Simulation summary

Within r2SCAN, a (100)-oriented surface of Fe₂AlGe (P4/mmm) (terminated by FeAl over FeGe and, on the other side, terminated by FeGe over FeAl) is found to have an averaged surface energy E_surf of 1.40 J/m² and an average tensile surface stress (τ11 + τ22)/2 of 2.0 N/m. Within r2SCAN, dilute-limit Cu incorporation in YNi₁₂B₆ (R-3m) (remark: it replaces Ni; with a chemical potential of -0.29 eV for the replaced atom) is found to have a solution energy relative to the elemental solute of 0.24 eV. Dy vacancy in Sr2DyNbO6 (P21/c) was studied in r2SCAN with HSE06 band edges, where its number of unpaired electrons outside 4f shells in charge state +3 equals 0.00, its number of unpaired electrons outside 4f shells in charge state +2 equals 1, its number of unpaired electrons outside 4f shells in charge state +1 equals 0.00 and its number of unpaired electrons outside 4f shells in charge state -3 equals 0.00. Within PBE0, the F-Ti pair (F_{O}–Ti_{Hf}) in zircon-type hafnium orthosilicate is found to have a binding energy for F_{O}⁺ + Ti_{Hf}⁰ ⇌ (F_{O}–Ti_{Hf})⁺ (positive if bound) of 0.30 eV and a binding energy for F_{O}⁺ + Ti_{Hf}⁻ ⇌ (F_{O}–Ti_{Hf})⁰ (positive if bound) of 0.84 eV. Within PBE0, the N-vacancy pair (N_{O}–Vac_{O}) in theta-aluminum oxide is found to have a binding energy for N_{O}⁺ + Vac_{O}²⁺ ⇌ (N_{O}–Vac_{O})³⁺ (positive if bound) of -0.92 eV, a binding energy for N_{O}⁻ + Vac_{O}²⁺ ⇌ (N_{O}–Vac_{O})⁺ (positive if bound) of 1.56 eV and a binding energy for N_{O}⁻ + Vac_{O}⁰ ⇌ (N_{O}–Vac_{O})⁻ (positive if bound) of 0.23 eV. Within r2SCAN, a (100)-oriented surface of Na₂PdF₄ (P2₁/c) (terminated by Na over 2 F) is found to have an outward displacement of the outermost Na atoms relative to the slab centre of -0.13 angstrom. The (10-10) surface of Ba3Au2 (R-3) (ending in Ba2Au over Au) was studied in r2SCAN, where its outward displacement of the outermost Ba atoms relative to the slab centre equals -0.06 angstrom and its outward displacement of the outermost Au atoms relative to the slab centre equals -0.47 angstrom. Within r2SCAN with HSE06 band edges, interstitial H in Ca(N3)2 (Fddd) is found to have a number of unpaired electrons in the +1 charge state of 0.00, a number of unpaired electrons in the 0 charge state of 1 and a number of unpaired electrons in the -1 charge state of 0.00. A (01-1)-oriented surface of Cs₂Ni(NO₃)₄ (P-1) (terminated by O over O and 2 Cs) was studied in r2SCAN+U, where its outward displacement of the outermost O atoms relative to the slab centre equals 0.02 angstrom. A (100)-oriented surface of CaLaFe₂O₆ (Pmn2₁) (terminated by 2 O over 2 Fe and, on the other side, terminated by CaLaO₂ over 2 O) was studied in r2SCAN, where its averaged surface energy E_surf equals 1.30 J/m² and its average tensile surface stress (τ11 + τ22)/2 equals 2.1 N/m. Within r2SCAN with HSE06 band edges, Rb-site Ba in RbBiCr₄O₁₄ (P2₁/c) (remark: further charges may be stable) is found to have a number of unpaired electrons in the +1 charge state of 0.00 and a number of unpaired electrons in the 0 charge state of 1. ZrTe₂S (P2₁/m) was studied in r2SCAN+rVV10, where its N(EF) including spin-orbit coupling equals 0.18 per eV per atom.